{"compound": "Sc4Y4As4Bi3Sb", "space_group": "R3m", "method": "HSE06", "formation energy [eV per atom]": -1.36}
{"compound": "LuTlPo2", "space_group": "R-3m", "method": "PBEsol", "formation energy [eV per atom]": -0.70}
{"compound": "SrY3In2", "space_group": "Pmc21", "method": "BLYP", "remark": "doubtful: it includes the strain energy of another functional's geometry", "formation energy [eV per atom]": -0.32}
{"compound": "YSc2Cu", "space_group": "Cmcm", "method": "r2SCAN", "formation energy [eV per atom]": -0.14}
{"compound": "PdPt5AlIn", "space_group": "Immm", "method": "HSE06", "formation energy [eV per atom]": -0.66}
{"compound": "Sr2Zn3", "space_group": "Cmce", "method": "r²SCAN-L", "remark": "doubtful: it includes the strain energy of another functional's geometry", "formation energy [eV per atom]": -0.21}
{"compound": "K2Pd3Te4", "space_group": "Fmmm", "method": "HSE06", "formation energy [eV per atom]": -0.81}
{"compound": "Ba3Be3AsP2H3", "space_group": "R3", "method": "SevenNet-l3i5 (machine-learned potential)", "formation energy [eV per atom]": -0.66}